MoReS2Se2 (space group P-6m2); r2SCAN; DOS within ~0.2 eV of EF 0.382 states/eV per atom
WMoGe2Si2 (space group P4mm), +0.5% uniaxial strain along [110]; PBE; mean ε_trans -0.072 %
Si4GeSn3 (space group Cmm2), +1.6% biaxial strain in the (001) plane; PET-OMAD-S (machine-learned potential); strain energy 3.546 meV atom⁻¹; avg. in-plane stress (+ = tension) 1.352 GPa
Hf2ZrRuN4 (space group Pmmm), -0.8% biaxial strain in the (001) plane; r2SCAN; a-axis lattice constant 3.186 Å; length of lattice vector b 4.499 Å; unit-cell edge length c 6.231 Å; density 11.25 g/cm^3; mean distance to the closest neighbouring atom 2.210 Å; minimum distance from Zr to its nearest neighbors 2.247 Å
carbon, 2D slab; PBE (remark: without LO-TO splitting); highest optical phonon frequency at Γ 1568 cm-1
MgZnGa4O8 (space group F-43m); mBJ (remark: doubtful); mh* (harmonic average over directions) 1.528 m₀
Fe9CoPd2 (space group P4/mmm), -0.75% biaxial strain in the (001) plane; PBEsol; ε⊥ (normal to the (001) plane) 1.210 %
Pt3SSe5 (space group R3), +1.5% biaxial strain in the (0001) plane; PBE+D3(BJ); a-axis lattice constant 6.571 Å; unit-cell edge length c 14.14 Å; density 9.535 g/cm^3; mean distance to the closest neighbouring atom 2.490 Å; minimum distance from Pt to its nearest neighbors 2.437 Å; distance from Pt to its farthest first-shell neighbor 2.540 Å
HfZrGe2O8 (space group P-4m2); PBEsol; theoretical smallest valence-to-conduction band gap at the same k-point 3.238 eV
Cu3SbSe4 (space group I-42m), +1.5% shear strain between [110] and [001]; r2SCAN; DOS within ~0.2 eV of EF 0.255 states/eV per atom; strain energy 0.518 meV atom⁻¹; shearing stress 0.484 GPa
BaCd2P2 (space group P-3m1); PET-OMat-S (machine-learned potential); volume 26.2 Å3/atom
In2Ga2AlP5 (space group R3m); PET-OMat-S (machine-learned potential); bulk modulus 68 GPa
NaVOH3 (space group P-1); PET-OMat-S (machine-learned potential) (remark: not the ground state; without LO-TO splitting); highest optical phonon frequency at Γ 1649 cm-1
Cs2Zn3N2S (space group P6/mmm); LDA; theoretical smallest valence-to-conduction band gap at the same k-point 0.580 eV
AlBN2 (space group P3m1), -1% biaxial strain in the (0001) plane; PBEsol; ε⊥ (normal to the (0001) plane) 0.355 %
Si3GeN4SeO (space group P1); r2SCAN; electron effective mass 0.71 m₀
Pb3CdSn2Se6 (space group Cmmm), on the lattice of Pb3CdSn2S6; r2SCAN (remark: doubtful); DOS within ~0.4 eV of EF 0.060 states/eV per atom
MgSnO2 (space group P4mm), at 2 GPa; HSE03+SOC; theoretical smallest valence-to-conduction band gap at the same k-point 2.489 eV
LuCoMnO4 (space group R3m), -3% biaxial strain in the (0001) plane; PBE; volume 11.8 Å3/atom
Li3AgC2O6 (space group C2/m), at 12 GPa; TPSS (remark: doubtful); mh* (harmonic average over directions) 1.444 m₀
Pb3GeSSe2Te, 2D slab, +0.75% uniaxial strain along a shortest lattice vector; PBEsol; mh* (harmonic average over directions) 0.266 m₀
SnSiO4 (space group P2), -0.75% uniaxial strain along [010]; rigid-ion Morse (force field); volume 15.9 Å3/atom
ZrTe2O8, 2D slab; PBEsol (remark: doubtful); theoretical smallest valence-to-conduction band gap at the same k-point 2.771 eV
W2Ta2Se7Te (space group Pm); PBE+D3(BJ); ΔEf -0.61 eV per atom